Simulation summary

Task: estimate the RPBE on r2SCAN geometries result for Co on Ti's site in TiB2 in P6/mmm (remark: not checked against measurements; may not be converged with the cell's size).
Answer: heat of solution of cobalt (references: bulk Co and bulk Ti) 4.13 eV

Task: estimate the rev-vdW-DF2 result for CNH₂* on Si-terminated NbSi₂(101̄2) (remark: the surface itself rearranges).
Answer: shortest C–Si bond length between adsorbate and surface 1.83 Å, shortest C–Nb bond length between adsorbate and surface 2.19 Å, shortest N–Nb bond length between adsorbate and surface 2.36 Å, C–N bond length in the adsorbate 1.40 Å and N–H bond length in the adsorbate 1.02 Å

Q: What does HSE06-D3//r2SCAN+rVV10 give for BMe3 adsorbed on fluorinated monoclinic HfO2(-111), with 18.3 F per nm² (molecularly adsorbed at 0.76 per nm²) (remark: not checked against measurements; the surface is metastable, as it has a lower form)?
A: The adsorption energy, negative when adsorption is favourable is -0.47 eV.

Task: estimate the r2SCAN+rVV10 result for a surface Ru atom (bonded to 6 Al and 4 Ru, and to C of the adsorbate; level with the adsorbate-free surface's top heavy atom) beside intact adsorbed COS on clean RuAl(110) surface (θ = 1.00 nm⁻²) (remark: at best metastable, as a reacted form is lower).
Answer: smallest bonded Ru–Al distance 2.57 Å, longest Ru–Al bond length 2.72 Å, minimum Ru–Ru bond length 2.91 Å, longest Ru–Ru bond 2.97 Å and Ru–C bond length to the adsorbate 1.98 Å

Task: estimate the transition-state theory on optB88-vdW//r2SCAN+rVV10 result for the reaction Hf(NEtMe)4 → Hf(NEtMe)3* + NEtMe* (Hf(NEtMe)4 = tetrakis(ethylmethylamido)hafnium) at a full inhibitor layer of acetylacetone (enol) (bound by Hacac → C5H7O2* + ½ H2; 2.5 per nm²) on bare Ru(0001) surface (A = 1.57 nm², P = 10 Pa) (remark: not checked against measurements; the inhibitors move aside, over an unknown barrier; with estimated vibrations).
Answer: log10 of the first-order rate constant for reaction of the adsorbed species, in s⁻¹, at 250 °C -9.2

Q: What does LAK give for the La_Al substitutional defect in an Ru(0001)/amorphous Al₂O₃/Ru(0001) metal-insulator-metal stack (2.8 Å from the outermost atomic plane of the electrode at interface 1, coordinated by 3 O and 2 Ru, 10.5×10¹³ cm⁻²) (remark: one site in one model; the defect moves or rebonds away from this site; includes another atom's leaving its site; far spins add noise; not checked against measurements)?
A: The formation energy at the electrode's Fermi level (against double hcp La and fcc Al) is -0.17 eV.

Task: estimate the r2SCAN+rVV10 result for the (11-20) surface of α (corundum, R-3c) Al2O3 (with water at a chemical potential of -1.0 eV from a free molecule's energy at 0 K, lowest termination found) (remark: this method missed its lab check).
Answer: surface energy 1.31 J/m²

Task: estimate the optB88-vdW//rev-vdW-DF2 result for MoF₆* on Si-terminated Mo₃Si(110) (remark: the same calculation in rev-vdW-DF2 missed its lab check).
Answer: surface binding energy of the adsorbate, Eb (negative if bound) -2.22 eV and ΔEf (vs. Mo(s), HF(g), H₂(g)) -4.10 eV